Computed values

## GdLuOsPt [F-43m]
r²SCAN results
largest atomic moment: 7.06 μB
magnetisation: 1.02 T
size of the spin polarisation at Fermi level: 9 %
lead of parallel spins over the best other order: 10 meV per magnetic atom

## BaMgSi2O6 [P4/mmm]
r²SCAN+U results
formation energy: -3.11 eV/atom

## BeSiO3 [Cmme]
r²SCAN results
formation energy: -2.94 eV/atom

## double perovskite Ba2GdNbO6 [I4/m, tetragonal]
r²SCAN results
formation energy: -3.35 eV/atom